Ga2AlAs3 in Imm2, +0.8% biaxial strain in the (001) plane
functional: GGA-PBEsol
remark: without LO-TO splitting
highest phonon wavenumber at q = 0 (without LO–TO splitting): 351 cm-1

CO2 in P6222
functional: r²SCAN
ΔH_f: -0.67 eV atom⁻¹

cubic Mn3Ga in Fm-3m
functional: r²SCAN
remark: not the ground state
DOS near E_F (about ±0.2 eV): 0.586 states/eV per atom
Fermi-surface average of v_F: 2.496 10⁵ m/s
spin polarization around the Fermi energy: 62.07 %
maximum spin magnetic moment on a single atom: 2.929 μB
measured: Mn3Ga (D0_22, I4/mmm): ordered moment 3.29 μB (for Mn, 2b site, total magnitude, tilted 21 deg from c-axis, neutron diffraction)

Ni3Co2Ru3 in P-4m2
functional: r²SCAN
DOS near E_F (about ±0.2 eV): 1.037 states/eV per atom
spin polarization around the Fermi energy: -16.29 %
maximum spin magnetic moment on a single atom: 1.835 μB

BiCuO3 in R-3c, external pressure of 6 GPa
functional: GGA-PBEsol
average volume per atom: 12.4 A^3/atom

SnZrS4 in P2/m, external pressure of 2 GPa
functional: DFT-LDA
remark: without LO-TO splitting
highest phonon wavenumber at q = 0 (without LO–TO splitting): 342 cm-1

SrBaZr2O6 in Pmm2
functional: GGA-PBEsol
volumetric mass density: 5.789 g/cm³
mean NN distance: 2.217 Å
cell parameter a: 4.160 Å
b lattice parameter: 8.315 Å
c-axis lattice parameter: 4.174 Å
⟨d⟩ from the Ba site to its 4 NNs: 2.916 Å

VTi3HfN5 in R3m
functional: GGA-PBE
ΔH_f: -1.56 eV atom⁻¹

BiAuO2 in P4mm
functional: PBE+D3
DOS(E_F): 0.123 states/eV per atom

SnPbPd5 in R3m
functional: GGA-PBE
ΔH_f: -0.26 eV atom⁻¹

GaIn2Se2S2 in P3m1, external pressure of 4 GPa
functional: optB88-vdW
DOS near E_F (about ±0.2 eV): 0.451 states/eV per atom

GeZrCSn in R3m
functional: DFT-LDA
average volume per atom: 20.6 A^3/atom

Co2BeO3 in Imm2
functional: GGA-PBE
cell parameter a: 2.937 Å
b lattice parameter: 9.092 Å
c-axis lattice parameter: 4.363 Å
volumetric mass density: 4.985 g/cm³
mean NN distance: 1.745 Å
minimum distance from O to its nearest neighbors: 1.642 Å

Y2TaNbO8 in Immm
functional: r²SCAN
volumetric mass density: 6.045 g/cm³
mean NN distance: 2.021 Å
cell parameter a: 6.460 Å
b lattice parameter: 6.915 Å
c-axis lattice parameter: 7.129 Å
⟨d⟩ from the Y site to its 6 NNs: 2.242 Å

SnSi3O8 in Immm, -3% biaxial strain in the (010) plane
functional: GGA-PBEsol
remark: without LO-TO splitting
highest phonon wavenumber at q = 0 (without LO–TO splitting): 1014 cm-1

ReMoSe4 in P-6m2
functional: WC
DOS near E_F (about ±0.2 eV): 0.617 states/eV per atom
maximum spin magnetic moment on a single atom: 0.002 μB